Simulation summary

| crystal | space group | system | method | remark | result |
|---|---|---|---|---|---|
| monoclinic CoIr2Ge4 | C2/m | - | PBEsol | - | volume 14.9 Å3/atom |
| Ti2AlRuN4 | P-6m2 | - | HSE03 | - | N(E) within ~0.2 eV of EF 0.319 states/eV per atom |
| orthorhombic Ta2Nb2Ni5 | Immm | same cell size and shape as Ta2Nb2Ir5 | r²SCAN | - | N(E) within ~0.2 eV of EF 1.084 states/eV per atom; Hill shear modulus 34.65 GPa; E_VRH 92.11 GPa; isotropic Poisson ratio (VRH) 0.329; polycrystalline longitudinal sound velocity 3.724 km s⁻¹; S-wave velocity of the polycrystalline material 1.880 km s⁻¹ |
| monoclinic MgV2P2O10 | C2/m | - | rev-vdW-DF2+U | - | maximum spin magnetic moment on a single atom 1.029 Bohr magnetons |
| monoclinic FeRh2Pt3 | Cm | same cell size and shape as FeCo2Pt3 | r²SCAN | doubtful | magnetization M 0.42 μB per atom |
| tetragonal BaPtCdGa2 | I-4m2 | - | PET-OMat-S (machine-learned potential) | - | Hill shear modulus 11.99 GPa; E_VRH 33.20 GPa; elastic constant C11 79.51 GPa; elastic constant C12 24.85 GPa; elastic constant C13 42.59 GPa; elastic constant C33 52.83 GPa |
| orthorhombic HfPtGe | Pnma | - | vdW-DF3-opt1 | - | volume 16.6 Å3/atom |
| LaIr2Al2 | I4/mmm | - | PBEsol | without LO-TO splitting | highest phonon wavenumber at q = 0 (without LO–TO splitting) 379 1/cm |